We ran r2SCAN on tetragonal Ag$_2$Au$_4$In (I4/mmm) and found that its Ag 4d partial density of states at the Fermi level per eV per Ag atom is 0.046, its Au 5d partial density of states at the Fermi level per eV per Au atom is 0.080, its In 5s partial density of states at the Fermi level per eV per In atom is 0.18 and its In 5p partial density of states at the Fermi level per eV per In atom is 0.43. When Hf2CuGa3 (R-3m) is calculated with r2SCAN, the Hf 5d partial density of states at the Fermi level per eV per Hf atom is 1.09, the Cu 3d partial density of states at the Fermi level per eV per Cu atom is 0.15, the Ga 4s partial density of states at the Fermi level per eV per Ga atom is 0.015 and the Ga 4p partial density of states at the Fermi level per eV per Ga atom is 0.15.